BaAu2Ge2 (I4/mmm) was studied in GGA-PBEsol, where its logarithmic mean energy of the phonons that couple equals 5.1 meV, its London penetration depth without defects equals 51 nm, its coherence length without defects equals 323 nm, its spread of the superconducting gap over the Fermi surface equals 43 % and its product of λ and the phonons' mean square energy equals 75 meV². C15 ThMg2 was studied in GGA-PBEsol, where its logarithmic mean energy of the phonons that couple equals 7.0 meV, its London penetration depth without defects equals 67 nm, its coherence length without defects equals 260 nm, its spread of the superconducting gap over the Fermi surface equals 51 % and its product of λ and the phonons' mean square energy equals 73 meV².